Computed values

Task: estimate the r2SCAN+rVV10 result for a single P adatom on bare TaC(100).
Answer: closest C separation at the diffusion saddle point (lowest-barrier hop) 2.09 Å, adatom z coordinate at the saddle point of the easiest hop, with the clean surface's topmost atom at z = 0 1.54 Å, net atomic charge from Bader analysis at the saddle of the easiest hop -0.13 e and absolute Hirshfeld spin moment of the adatom at the saddle point of the easiest hop 0.00 μ_B